DFT (r2SCAN) run on ScZr₂Al (No. 123), Hf_Zr, doped with 12.5% hafnium finished: density of states within about 0.4 eV of the Fermi level = 0.950 states/eV per atom
DFT-PBEsol run on Ba2IrGaN (P4/mmm), Sr substituting for Ba, 1 in 12 finished: density of states within about 0.4 eV of the Fermi level = 0.569 states/eV per atom
vdW-DF2 run on TiNi₃Si₄ (No. 6), neutral V_Si (site 2 of 4), 32-site supercell finished: density of states within about 0.4 eV of the Fermi level = 0.568 states/eV per atom
DFT-PBEsol run on Co₅Pd₄Ni₃ (No. 8), neutral V_Co (next to 6 Co, 1 Ni and 5 Pd), 36-site supercell finished: density of states within about 0.4 eV of the Fermi level = 1.166 states/eV per atom, spin polarisation near the Fermi level = -66.96 %, net spin moment of the cell = 35.44 μB, largest spin moment on one atom = 1.919 μB